First-principles data

| crystal | space group | system | method | result |
|---|---|---|---|---|
| copper aluminum diselenide (CuAlSe2) | P4_2/m | (101) surface plane, 8.3 Å thick | DFT (PBEsol) | E_vac − E_VBM 5.7 eV |
| Ba-Ag-Au-In compound Ba3Ag3AuIn2 | Cm | - | DFT (PBEsol) | electronic density of states near the Fermi level (within about 0.4 eV) 0.661 states/eV per atom; energy relative to the composition-weighted average of Ba3Au4In2 and Ba3Ag4In2 in their C2/m forms -6.108 meV/atom |